| Formula | Case | Theory | Cubic forces at classical thermal displacements percent of harmonic | Four phonon percent of heat carrying phonons scattering | Tunnelling percent of conductivity |
|---|---|---|---|---|---|
| antifluorite potassium oxide | at T = 300 K | r2SCAN meta-GGA | 24 | 15 | 7 |